Task: estimate the HSE06 ΔSCF on r2SCAN+rVV10 geometries result for a C atom (in a molecule with no bond to the surface; bonded to 2 H, C and Si) of intact adsorbed Si(nPr)(OMe)3 on am-SiO₂ with a surface OH concentration of 4.1 per nm² (adsorbed at an areal density of 0.69/nm²) (remark: not checked against measurements; one small patch, and a learned potential made the glass; the surface is metastable, as it has a lower form).
Answer: core-level C 1s binding-energy shift (relative to C bonded to 2 H, C and Si in gaseous Si(nPr)(OMe)3) -0.26 eV